Rb2Sc2PaSe6 (C2/m) / r2SCAN+rVV10 / electric field gradient (EFG) Vzz at rubidium nuclei: -5.44 ×10²¹ V/m² / quadrupole asymmetry parameter for rubidium: 0.06 / Rb quadrupolar coupling magnitude: 17.5 MHz / highest NQR transition frequency for Rb: 8.78 MHz / electric field gradient (EFG) Vzz at scandium nuclei: 0.176 ×10²¹ V/m² / quadrupole asymmetry parameter for scandium: 0.43
Sc6Cu5 (Immm, no. 71) / DFT (r2SCAN) / closest Sc–Cu contact distance: 2.71 Å
Li3Fe2O6 (C2/m) / r2SCAN+U / average Bader volume of Li: 2.9 Å³ / average Bader volume of Fe: 6.5 Å³ / average Bader volume of O: 13.0 Å³
Hf2RhPt (Cmcm) / DFT (r2SCAN) / average Bader volume of Hf: 13.1 Å³ / average Bader volume of Rh: 20.8 Å³ / average Bader volume of Pt: 25.6 Å³
Cu6SnO8 (Fm-3m, no. 225) / DFT (r2SCAN) / avg. spin mag. moment per Cu (own + induced): 0.77 μ_B
C2H14F4N2O2V (P-1, no. 2) / r2SCAN+U+rVV10 / net spin moment: 0.04 μ_B/atom
RhAu5Zn6 (Immm, no. 71) / DFT (r2SCAN) / N(EF): 0.32 per eV per atom
KPrSiSe4 (P21, no. 4) / r2SCAN+rVV10 / electron m* (∥ b): 0.69 mₑ / effective electron mass in the a direction: 1.0 mₑ / me* (⊥ ab): 8.4 mₑ